r²SCAN gives monoclinic Mn₂(NH₃)S₂ (P2₁/m, #11) a net magnetization of 0.0 μ_B/atom.